DFT results

tetragonal Mn1 Mo4 Ta5 [P4/mmm, tetragonal]
functional: PBEsol with spin–orbit coupling
plasma energy ħω_p: 6.6 eV
root-mean-square Fermi velocity: 0.74 ×10⁶ m/s
ω_log: 20 meV
λ-weighted rms phonon frequency √⟨ω²⟩: 22 meV
product λ⟨ω²⟩ of electron-phonon coupling strength and mean-square phonon energy: 110 meV²
phonon energy at 50% of the integrated e-ph coupling strength λ: 21 meV

LaNiC2 [Amm2]
functional: r²SCAN
plasma energy ħω_p: 3.2 eV
root-mean-square Fermi velocity: 0.32 ×10⁶ m/s
ω_log: 28 meV
λ-weighted rms phonon frequency √⟨ω²⟩: 44 meV
product λ⟨ω²⟩ of electron-phonon coupling strength and mean-square phonon energy: 1500 meV²
phonon energy at 50% of the integrated e-ph coupling strength λ: 36 meV

Ni2Pd [I4/mmm]
functional: GGA-PBEsol
spin-resolved plasma frequency (majority channel): 5.0 eV
majority-spin electronic density of states N_↑(EF): 0.18 per eV per atom
e–ph coupling parameter λ_maj of majority-spin electrons: 0.087
majority-spin transport electron-phonon coupling constant: 0.075
plasma frequency of the minority-spin carriers: 4.4 eV
density of states at the Fermi energy in the minority spin channel: 1.64 per eV per atom

orthorhombic N4 Y3 Zr1 [Cmmm, orthorhombic]
functional: r²SCAN
plasma energy ħω_p: 4.8 eV
root-mean-square Fermi velocity: 0.90 ×10⁶ m/s
Fermi-level density of states g(EF) summed over spin: 0.15 per eV per atom
λ: 0.34
transport EPC parameter: 0.41
phonon energy ħω where cumulative λtr(ω) reaches λtr/2: 45 meV

tetragonal Se2 Ti3 [I4/mmm, tetragonal]
functional: r²SCAN
plasma energy ħω_p along a: 3.5 eV
plasma energy along the c axis: 0.52 eV

WGe2 [Pnma]
functional: PBEsol with spin–orbit coupling
plasma energy ħω_p: 1.5 eV
root-mean-square Fermi velocity: 0.31 ×10⁶ m/s
ω_log: 20 meV
λ-weighted rms phonon frequency √⟨ω²⟩: 23 meV
product λ⟨ω²⟩ of electron-phonon coupling strength and mean-square phonon energy: 54 meV²
phonon energy at 50% of the integrated e-ph coupling strength λ: 23 meV

hexagonal N1 Ta1 [P-62m, hexagonal]
functional: PBEsol with spin–orbit coupling
plasma energy ħω_p: 3.2 eV
root-mean-square Fermi velocity: 0.70 ×10⁶ m/s
Fermi-level density of states g(EF) summed over spin: 0.09 per eV per atom
λ: 0.12
transport EPC parameter: 0.12
phonon energy ħω where cumulative λtr(ω) reaches λtr/2: 23 meV

1T-NiTe2 [P-3m1, trigonal]
functional: r²SCAN
plasma energy ħω_p along a: 4.8 eV
plasma energy along the c axis: 4.5 eV